First-principles data

With LDA, we obtain for C₉H₃BCl₄F₂N₂ (P1̄) (remark: doubtful) a harmonic average of the effective mass of holes over crystal directions of 2.705 m_0.

Calculations on ZnMnAgAsTe₄ (I4̄) with AM05 yield a harmonic average of the effective mass of holes over crystal directions of 0.598 m_0 and a max. atomic spin moment m_s of 4.128 Bohr magnetons.

With r2SCAN, we obtain for ordered PbCdS₀.₅Se₁.₅ (Cm) (at 1.5 GPa) a harmonic average of the effective mass of holes over crystal directions of 0.487 m_0.

With rMS-RPBEl, we obtain for C₁₀H₆B₂F₄N₄ (C2/m) (at 6 GPa) a harmonic average of the effective mass of holes over crystal directions of 4.383 m_0.

With r2SCAN, we obtain for SbTaO₄ (Cmc2₁) a harmonic average of the effective mass of holes over crystal directions of 2.121 m_0.

Calculations on strontium scandium niobium oxide (Sr₂ScNbO₆) (P4/mcc) with PBEsol (remark: doubtful) yield a harmonic average of the effective mass of holes over crystal directions of 0.782 m_0.

Calculations on Pb₃Mg₃Se₅Te (P3m1) (on the lattice of Mg3Cd3Se5Te) with PBEsol yield a harmonic average of the effective mass of holes over crystal directions of 0.717 m_0.

With BEEF-vdW, we obtain for Tl₃K₃H₄F₂ (C2) (on the lattice of Cs3K3H4F2) (remark: doubtful) a harmonic average of the effective mass of holes over crystal directions of 0.687 m_0.